Formula  Space group  experiment  Functional  Remark  Result
TiNi4Rh  F-43m  -  DFT (r2SCAN)  -  unscreened free-electron (Drude) plasma energy 3.09 eV; lowest plasmon frequency 9.10 eV; plasmonic FOM (−Re ε/Im ε) at 633 nm 0.11; solar absorptivity of the opaque material 33 %; light transmittance τv of a 10 nm layer 13 %; mean interband ε″ (800–2500 nm) 70
ZnGeF6  P-31c  -  hybrid DFT (HSE06)  -  calculated bandgap 7.2 eV
CsPdRu2O8  C2/m  -  DFT (r2SCAN)  -  calculated bandgap 0.1 eV
C10H7ClN2O2  P21  -  r2SCAN+rVV10 shifted to the HSE06 gap  -  refractive index n for 589 nm light polarised at 28° to the c axis 1.91; refractive index at 589 nm for light polarized along b 2.54; index of refraction at 589 nm along a principal axis tilted 20° from a 2.62
ThIr2Si2  P4/nmm  -  DFT (r2SCAN)  -  density of states at the Fermi level with spin-orbit coupling 0.53 per eV per atom
V4Ge2CN  P-3m1  -  DFT (r2SCAN)  -  highest spin moment in any atom-centred sphere 0.86 Bohr magnetons
Cs2LiNp3S8  P1  -  r2SCAN+rVV10  -  NV (300 K) 1.8e+20 cm^-3; energy separation to the next valence band of the same spin 0.02 eV; ΔE to VB top of opposite spin 0.73 eV
MnAuSb2  Pm  -  r2SCAN+SOC  -  magneto-crystalline anisotropy energy density K_MCA 2.20 MJ/m³; magnetocrystalline anisotropy (MCA) 1.2 meV per magnetic atom; anisotropy field 11 T; magnetic hardness parameter κ 3.22; theoretical maximum energy product 53 kJ/m³; spin-only magnetisation 0.52 T
C24H16CoN10Se2  P-1  -  r2SCAN+rVV10  -  effective mass of holes at an angle of 16° to [111] 3.4 m0; effective mass of holes at an angle of 16° to [1−10] 3.7 m0; effective mass of holes at an angle of 7° to [11−1] 22 m0
RbGeBr2F  P2_1/m  -  r2SCAN+rVV10  -  ΔE_hull 80 meV atom⁻¹; cohesive energy per atom 3.38 eV per atom; mass density 3.39 g/cm3
gersdorffite-P213 (NiAsS)  -  density = 5.964 g/cm³ (gersdorffite, 299 K, X-ray diffraction)  DFT (r2SCAN)  -  mass density 6.02 g/cm3
NiCrV4O12  P1  -  r2SCAN+U  -  ratio of bulk to shear moduli (K/G) 2.15; longitudinal speed of sound 5.88 km s⁻¹; vt 3.15 km s⁻¹; mean sound velocity vm 3.52 km s⁻¹; Debye temperature 445 K; minimum lattice contribution to the thermal conductivity 1.2 W/m-K
ScTiRh4Al2  P4/mmm  -  DFT (r2SCAN)  -  Bader volume averaged over Sc sites 9.2 Å3; Bader volume averaged over Ti sites 8.9 Å3; Bader volume averaged over Rh sites 20.8 Å3; Bader volume averaged over Al sites 6.8 Å3
RbZrVF7  Cmcm  -  r2SCAN+U  -  formation energy -3.6 eV per atom
Sr2OsO6  P2_1/c  -  DFT (r2SCAN)  -  effective mass of electrons at an angle of 12° to the crystallographic a axis 1.2 m0; electron effective mass along [010] 2.0 m0; electron effective mass in a direction tilted 12 degrees from the perpendicular to the ab plane 3.1 m0
Na6CoF8  Fm-3m  -  r2SCAN+U  -  ΔE_hull 5 meV atom⁻¹; mass density 3.01 g/cm3
Li4AuI5  R3m  -  r2SCAN+rVV10  -  average partial charge on lithium by Bader partitioning 0.89 e; average partial charge on gold by Bader partitioning 0.02 e; average partial charge on iodine by Bader partitioning -0.72 e
SrAg4Al6  P-6m2  -  DFT (r2SCAN)  -  N(EF) 0.27 per eV per atom
HfVSn  P4/nmm  -  DFT (r2SCAN)  -  nearest-neighbour bond length d(V–Sn) 2.76 Å; shortest V–V distance 2.76 Å; nearest-neighbour bond length d(Hf–Sn) 2.89 Å
TaIrSe4  Pmn21  -  r2SCAN+rVV10  -  me* 0.97 m0
La4AsP2S  Imma  -  r2SCAN+rVV10  metallic, and in good metals electrons carry most of the heat  ratio of bulk to shear moduli (K/G) 1.67; longitudinal speed of sound 5.09 km s⁻¹; vt 2.94 km s⁻¹; mean sound velocity vm 3.26 km s⁻¹; Debye temperature 322 K; minimum lattice contribution to the thermal conductivity 0.67 W/m-K
Ce2Hf2O7 pyrochlore  -  -  r2SCAN+U  -  Ce atomic magnetic moment μ(Ce) 0.93 Bohr magnetons
Sr4GaMoO8  Cmmm  -  r2SCAN+U  -  mass density 5.56 g/cm3
MnZrSe3  P2_1/m  -  r2SCAN+rVV10 shifted to the HSE06 gap  -  long-wavelength index of refraction 3.40; high-frequency dielectric constant ε∞ 11.5; RI at 589 nm 4.14; optical birefringence (λ → ∞) 0.370; birefringence value (Δn) at λ = 589 nm 1.419; direct absorption onset at α = 1 μm⁻¹ 0.95 eV